We ran r²SCAN on an ordered PbSe0.4Te0.6(11-20) slab in R-3m (8.9 Å film) and found that its ionization potential (IP) is 4.9 eV.
When an ordered AlP0.6Sb0.4(100) slab in Imm2 (6.1 Å film) is calculated with LDA, the ionization potential (IP) is 5.4 eV.
When a BaPbF6(11-20) slab in R-3 (7.4 Å film) is calculated with HSE06, the ionization potential (IP) is 11.0 eV.
We ran PBEsol on a BaMgAsF(100) slab in P4/nmm (10.9 Å film) and found that its ionization potential (IP) is 3.8 eV.
We ran TASK on a GeO2(100) slab in Pnma (9.7 Å film) and found that its ionization potential (IP) is 7.2 eV.
When a CsInBiH(11-20) slab in P3m1 (7.1 Å film) is calculated with HSE06, the ionization potential (IP) is 3.8 eV.
When a MgH2OCl2(001) slab in Pnma (16.9 Å film) is calculated with PBEsol, the ionization potential (IP) is 5.8 eV.
We ran PBEsol on a Cu2SnSSe2(110) slab in Cmc2_1 (11.8 Å film) and found that its ionization potential (IP) is 5.0 eV.